Simulation summary

At the r2SCAN+U level, trigonal CoTlIO6 in P312 (remark: the magnetic order is undecided) shows a maximum local moment m_max of 2.60 μB, a saturation magnetisation μ_0M_s of 0.00 T, a magnitude of the spin polarization at the Fermi level of 0.0 % and a FM stabilisation energy against the most favourable competing order of -2 meV per magnetic atom.

According to r2SCAN+rVV10, monoclinic HgBaSe2 in C2/m has a net spin moment of 0.0 μ_B/atom.

According to r2SCAN+U, monoclinic TiHCl2 in C2/m has a density of 2.08 g/cm3 and a formation energy ΔEcp relative to the most competing phases of 140 meV per atom.

At the r2SCAN level, orthorhombic In3Ag3Pd4Ba2 in Cmmm shows a ΔEf of -0.5 eV atom⁻¹.

According to r2SCAN+rVV10, tetragonal CuSrSF in P4/nmm has a density of 5.09 g/cm3, a formation energy ΔEcp relative to the most competing phases of -26 meV per atom and a crystal binding energy relative to isolated atoms of 4.85 eV atom⁻¹.

At the r2SCAN level, monoclinic CuBiF6 in C2/m shows a ΔEf of -2.1 eV atom⁻¹.

At the r2SCAN level, cubic WYBa2O6 in Fm-3m shows a density of 7.21 g/cm3, a formation energy ΔEcp relative to the most competing phases of 22 meV per atom, a crystal binding energy relative to isolated atoms of 6.45 eV atom⁻¹ and a density of states at the Fermi energy of 0.30 per eV per atom.

According to HSE06, orthorhombic Cs2SiP2 in Ibam has a calculated direct gap Eg^dir of 2.36 eV.